Crystal; Space group; Case; Method; Ionization energy [eV]
Pb4GeSe5 (110) surface; I4; 13.4 Å slab; HSE06 hybrid DFT; 4.73
ZnSnSbBi; -; (11-20) film, thickness t ≈ 9 Å (ordered-cell indices), As substitution at the outermost Bi sites; DFT (PBEsol); 4.61
CaMg2AsSb (11-20) surface; P3m1; 13.5 Å slab; MS-PBEl; 4.30
hexagonal LaH3O3 (0001) surface; -; 9.5 Å slab; r2SCAN meta-GGA; 5.67
CsNiBr3; P63/mmc; (11-20) surface, 14.8 Å film; r2SCAN meta-GGA; 5.93
Cs3F2Cl (10-10) surface; P-3m1; 15.2 Å slab; TM; 5.27
low-temperature orthorhombic sodium cyanide (001) surface; Pmmn; 14.6 Å slab; DFT (PBEsol); 7.05
Ag2SiSe3 (100) surface; Cmc2_1; 12.0 Å slab; r2SCAN meta-GGA; 5.67